DFT results

CHC(CF3)(O)O(ads) → CHC(CF3)O(ads) + O(ads) on the Ir(100) surface / rev-vdW-DF2 (remark: the barrier may be too low, as DFT didn't follow the whole path) / d_TS(C-O), breaking bond: 2.04 Å / imaginary frequency of the transition state (magnitude, rigid slab): 148 cm-1 / net Bader charge of the adsorbate at the transition state: -1.12 e / ZPE correction to the forward barrier: -0.03 eV